{"formula": "tetragonal Zr2CoNiSb2", "sg": "I-42d", "xc": "DFT-r2SCAN", "volume per atom [A^3/atom]": 19}
{"formula": "cubic V (001) surface", "sg": "Pm-3n", "case": "film thickness 8.9 Å", "xc": "DFT-r2SCAN", "work function φ [eV]": 4.3, "experiment": "V (Im-3m): work function = 4.3 eV (bulk)"}
{"formula": "tetragonal Sr3PbTe4 (110) surface", "sg": "P4/mmm", "case": "film thickness 6.6 Å", "xc": "PET-OMAD-S (machine-learned potential)", "E_surf [J m-2]": 0.2}
{"formula": "Mo2AlN", "sg": "P63/mmc", "case": "neutral Al-on-Mo antisite, 32-atom cell", "xc": "DFT (LDA)", "D(E) averaged from about 0.4 eV below to about 0.4 eV above EF [states/eV per atom]": 0.619}
{"formula": "trigonal In3Al5N7P", "sg": "P3m1", "case": "neutral In_Al center (site 5 of 5), 48-atom host supercell, chemical potentials taken from the elemental phases", "xc": "DFT-HSE06", "remark": "doubtful: it includes the strain energy of another functional's geometry", "defect formation energy [eV]": 1.9}
{"formula": "monoclinic SrAgZn2In", "sg": "C2", "xc": "DFT-r2SCAN", "a-axis lattice constant [Å]": 6.225, "lattice parameter b [Å]": 11.69, "length of lattice vector c [Å]": 4.392}
{"formula": "monoclinic Mo2W3Al", "sg": "Cm", "xc": "DFT-HSE06", "formation energy per atom [eV atom⁻¹]": 0.0}
{"formula": "orthorhombic Ti3Ni2Si3", "sg": "Cmcm", "case": "neutral v_Ni center, 48-atom supercell", "xc": "DFT-r2SCAN", "maximum displacement of a host atom from its unrelaxed position [Å]": 0.226}
{"formula": "WHfTe2S2", "sg": "Cm", "xc": "rVV10", "incompressibility [GPa]": 42}
{"formula": "tetragonal CaCuSn (100) surface", "sg": "P4/nmm", "case": "film thickness 11.1 Å", "xc": "r²SCAN+D3(BJ)-ATM", "D(E) averaged from about 0.2 eV below to about 0.2 eV above EF [states/eV per atom]": 0.346}
{"formula": "Sr2AlNbO6", "sg": "Fm-3m", "case": "Na substituting for Al, 1 in 4", "xc": "DFT-HSE06", "substitutional energy [eV]": 9.7}
{"formula": "rhombohedral Ba2La2CoTe2O12", "sg": "R-3", "case": "neutral F_i center, 38-atom supercell", "xc": "DFT-r2SCAN", "calculated width of the largest electronic gap close to EF [eV]": 0.676, "calculated gap between the highest occupied and lowest unoccupied levels [eV]": 0.000}
{"formula": "NaBeP", "sg": "P4/nmm", "case": "(100) surface, 11.2 Å film", "xc": "N12-SX", "conduction band minimum below the vacuum level [eV]": 1.8}
{"formula": "rhombohedral CsCaI3", "sg": "R-3c", "xc": "DFT-HSE06", "calculated minimum direct band gap [eV]": 4.904}
{"formula": "rhombohedral MgCd3S2Se2 (11-20) surface", "sg": "R3m", "case": "film thickness 4.2 Å", "xc": "DFT-r2SCAN", "E_vac − E_VBM [eV]": 6.3}
{"formula": "CdI2-type HfS2", "case": "Re_Hf center, site fraction 1/9", "xc": "r²SCAN50", "calculated width of the largest electronic gap close to EF [eV]": 4.072, "calculated gap between the highest occupied and lowest unoccupied levels [eV]": 4.072, "M_tot per cell [Bohr magnetons]": 3, "max. atomic spin moment ms [Bohr magnetons]": 2.239, "experiment": "undoped HfS2 (P-3m1): band gap = 1.96 eV (indirect)"}
{"formula": "hexagonal Zr5Sn3N", "sg": "P6_3/mcm", "case": "neutral Zr_i center, 36-atom supercell", "xc": "DFT-HSE06", "D(E) averaged from about 0.4 eV below to about 0.4 eV above EF [states/eV per atom]": 0.403}
{"formula": "hexagonal Mg3BN3", "sg": "P6_3/mmc", "case": "Zr_Mg center (3-fold site), site fraction 1/18", "xc": "HSE12", "remark": "doubtful: the moment doesn't fit the electron count, so bands are partly filled on this k-mesh", "calculated width of the largest electronic gap close to EF [eV]": 1.682, "calculated gap between the highest occupied and lowest unoccupied levels [eV]": 0.000, "M_tot per cell [Bohr magnetons]": 1, "max. atomic spin moment ms [Bohr magnetons]": 0.332}
{"formula": "tetragonal Ti3WNi2", "sg": "P4/mmm", "xc": "DFT-HSE06", "D(E) averaged from about 0.2 eV below to about 0.2 eV above EF [states/eV per atom]": 0.703}
{"formula": "Mg2Rh6C", "sg": "Fm-3m", "case": "(111) surface, 18.1 Å film", "xc": "DFT-PBEsol", "D(E) averaged from about 0.2 eV below to about 0.2 eV above EF [states/eV per atom]": 0.773}
{"formula": "MgY2N", "sg": "P63/mmc", "xc": "optPBE-vdW", "D(E) averaged from about 0.4 eV below to about 0.4 eV above EF [states/eV per atom]": 0.876}
{"formula": "CdBiSb", "sg": "P1", "case": "neutral Cd vacancy (site 2 of 2), 36-atom cell, from the pure elements", "xc": "r²SCAN-L", "remark": "doubtful: it includes the strain energy of another functional's geometry", "defect formation energy [eV]": 0.2}
{"formula": "Sc2InAl2N5", "sg": "Imm2", "case": "neutral Al vacancy (site 2 of 2), 50-atom cell", "xc": "DFT-PBEsol", "remark": "doubtful: the moment doesn't fit the electron count, so bands are partly filled on this k-mesh", "M_tot per cell [Bohr magnetons]": 1.255, "max. atomic spin moment ms [Bohr magnetons]": 0.188}
{"formula": "Cs3Na3As2", "sg": "R-3m", "case": "Sb substituting for As, 1 in 8", "xc": "DFT-r2SCAN", "a-axis lattice constant [Å]": 6.768, "length of lattice vector c [Å]": 25.16, "average distance from the dopant site to its 3 nearest neighbors [Å]": 3.015, "relative change in mean atomic volume [%]": 1.924}